Q: What does r2SCAN give for Ag10PtAu (Fmmm) (+3% biaxial strain in the (100) plane, other dimensions held)?
A: The average nearest-neighbor distance ⟨dNN⟩ is 2.864 angstrom, the shortest Au–neighbor distance in the first coordination shell is 2.864 angstrom and the maximum first-shell bond length around gold is 2.983 angstrom.

Task: estimate the PBEsol result for La₆CoO₁₂ (R3̄).
Answer: formation energy per atom -2.83 eV atom⁻¹

Q: What does HSE06 give for Sr₄Sb₂O (I4mm)?
A: The calculated VBM–CBM gap is 1.58 eV.

Task: estimate the HSE06 result for CoAuSn₄ (P4/mmm).
Answer: atomic volume 22.0 Å³ per atom